{"compound": "tetragonal ordered Hf0.5Ti0.5B", "space_group": "P4/mmm", "method": "r²SCAN", "lowest optical phonon at the zone centre (negative if imaginary) [cm⁻¹]": 172.5}
{"compound": "tetragonal In2GaPAs2", "space_group": "I-4m2", "method": "SevenNet-0 (machine-learned potential)", "volume [Å³ per atom]": 26.4}